Simulation summary

When an O atom (bonded to 1 In and 3 Zn at 2.05 to 2.07 Å) in underdense amorphous InGaZnO4 of density 5.24 g/cm³ (melt-quench model no. 1, without defects) is calculated with r2SCAN with semicore states (remark: such values missed their lab check; a learned potential made the glass), the ¹⁷O quadrupolar coupling constant C_Q is 2.61 MHz.
When niobium substituting for silicon (Nb_Si) in low quartz (SiO2) (charge -1, spin 1, about C2 symmetry, nucleus: O with 2 Si at 1.61 to 1.62 Å, 3.53 Å from the atom with the most spin, mean of 2 alike) is calculated with PBEsol on HSE06 geometries, the isotropic hyperfine interaction with the oxygen-17 nucleus is -1.91 MHz, the ¹⁷O anisotropic HFCC A_aniso (A∥ = A_iso + 2A_aniso) is -0.22 MHz, the e²qQ/h for ¹⁷O is -5.28 MHz and the Voronoi spin population of the atom is 0.005 electrons.
When an O atom (bonded to 3 In and 1 Zn; 3.16 Å from the defect) at an O vacancy (charge 0; the missing O was bonded to 1 In and 3 Zn; nearest metals In at 1.5 Å, Zn at 1.5 Å, Zn at 2.4 Å, Zn at 2.9 Å and In at 3.5 Å) in amorphous In-Ga-Zn oxide (In:Ga:Zn = 5:1:6) is calculated with r2SCAN (remark: not checked against measurements; a learned potential made the glass; it may ionize in a larger cell; with the core hole its sign may differ), the O 1s binding energy shift without final-state effects, relative to the O average in the defect-free film is 0.38 eV and the O 1s binding energy shift in the initial-state approximation, relative to the same atom without the defect is -0.03 eV.
We ran r2SCAN+rVV10 on a free-standing (101) film of 8 cation layers cut from polar orthorhombic (Pca21) HfO2 (polar axis c, in-plane lattice relaxed, with areas as cut, with 1 × (OH⁻ added on the positive face and H⁺ added on the negative face) per 36 Å² cell) (remark: not checked against measurements; sensitive to the arrangement of H) and found that its difference in vacuum energy level, positively poled face minus negatively poled face is 0.01 eV.
We ran RPBE//rev-vdW-DF2 on the reaction CHOH* → COH* + H* on N-terminated ε-TaN(10-11) and found that its activation energy (Ea) relative to the adsorbed reactant state is 0.68 eV.
We ran HSE06 on r2SCAN geometries on an O atom (bonded to 1 In and 3 Zn; 3.26 Å from the defect) at an O vacancy (charge 0; the missing O was bonded to 1 In, 1 Ga and 1 Zn; nearest metals Ga at 1.4 Å, Zn at 1.5 Å, In at 2.8 Å, Ga at 3.3 Å and Zn at 3.5 Å) in amorphous In-Ga-Zn-O (In:Ga:Zn = 1:1:4) (remark: such values missed their lab check; a learned potential made the glass) and found that its ¹⁷O quadrupolar coupling constant C_Q is -2.91 MHz.
We ran TASK on an O vacancy with added N near the interface of amorphous SiO2 on amorphous InGaZnO4 (model 2) (1.2 Å into the amorphous InGaZnO4 from interface 1) (remark: one site in one model; a metastable level in HSE06; the glass itself may hold the carrier; the same calculation in HSE06 missed its lab check) and found that its Et − Ev (+2/+1), a-InGaZnO4 is 0.15 eV.
When the reaction [C2H3O2]* + AlMe2(OiPr) → Me* + [C2H3O2]AlMe(OiPr)* (AlMe2(OiPr) = isopropoxodimethylaluminium) at a full inhibitor layer of acetic acid (bound by AcOH + OH* → C2H3O2* + H2O; 5.4 per nm²) on a-Al2O3 with an OH site density of 7.2 sites/nm² (1.11 nm² slab cell, gas phase at 10 Pa) is calculated with transition-state theory on ωB97M-V//r2SCAN+rVV10 (remark: not checked against measurements; one patch of a glass that a learned potential made; the product can fall back, so it assumes a further step that takes 1 s; the reference layer relaxed to a lower form; the slab has a lower form; with estimated vibrations), the log₁₀ of the net reaction rate per surface site (s⁻¹) at 150 °C, side reactions ignored is -20.9, the log₁₀ of the net reaction rate per surface site (s⁻¹) at 250 °C, side reactions ignored is -20.5 and the log₁₀ of the net reaction rate per surface site (s⁻¹) at 350 °C, side reactions ignored is -20.2.